compound  space group  case  theory  remark  result
CdZn3TeSe3  Pm  -  Stillinger-Weber (force field)  -  G_VRH 30.97 GPa; VRH-averaged elastic modulus E 80.37 GPa; maximum phonon frequency at Γ (simulation cell) 320.6 1/cm; ΔE_mix vs. Pmm2 CdZn3Se4 and Pmm2 CdZn3Te4 14.31 meV atom⁻¹; Hill-averaged Poisson ratio 0.298; speed of sound (longitudinal, polycrystalline) 4.419 km s⁻¹
rhombohedral HgZn2S3  R3m  -  MACE-MPA-0 (machine-learned potential)  without LO-TO splitting  highest Γ-point phonon frequency 309 1/cm
hexagonal LaPdGa  P-6m2  -  r2SCAN meta-GGA  -  lattice parameter a 4.471 Å; lattice parameter c 3.987 Å; mass density 7.579 g cm⁻³; avg. NN distance r_NN 2.808 Å
rhombohedral Mg2Cd2ZnTe5  R3m  shear strain of +2.25% between the [0001] and [1-100] directions  PET-OMat-S (machine-learned potential)  -  total energy per atom referenced to zero strain 0.529 meV atom⁻¹; τ 0.240 GPa
rhombohedral CaI2  R-3m  -  PBEsol+D3(BJ)  -  calculated direct band gap 3.905 eV
trigonal NaCaLaH6  P3  -  HISS  without LO-TO splitting  highest Γ-point phonon frequency 1174 1/cm
SrGaTaS5  C2/c  -  DFT (PBEsol)  -  minimum optical phonon frequency ω_min at the Γ point (imaginary modes negative) -121.7 1/cm
orthorhombic InGa3Al2N6  C222  -  r²SCAN+rVV10  doubtful: it includes the strain energy of another functional's geometry  formation enthalpy -0.93 eV per atom